Calculated properties

Within HSE06 hybrid DFT, trigonal ordered Sc₀.₅In₀.₅N [P3m1] is found to have a computed E_gap of 2.2 eV.
Within HSE12s, monoclinic Ag₄PdSn (010) [C2/m] (thickness t = 8.5 Å) is found to have a computed E_gap of 0.0 eV.
Cr12Sn3Si [Fm-3] was studied in DFT (PBEsol), where its computed E_gap equals 0.0 eV.
monoclinic CsHg₂Se₂Te₂Tl [C2] was studied in HSE06 hybrid DFT, where its computed E_gap equals 2.0 eV.
The (110) surface of In2SnSe [I-42d] (4.5 Å film) was studied in GW (G0W0 from PBEsol), where its computed E_gap equals 2.2 eV.
tetragonal BaBi₂Mn₂ (101) [I4/mmm] (thickness t = 8.6 Å) was studied in HSEsol (remark: not the ground state), where its computed E_gap equals 0.0 eV.
Within HISS, Ni7Ge2Si [I4/mmm] is found to have a computed E_gap of 0.0 eV.
Within PBEsol+DMFT, the (10-10) surface of Zr2VC [P63/mmc] (11.1 Å film) is found to have a computed E_gap of 0.0 eV.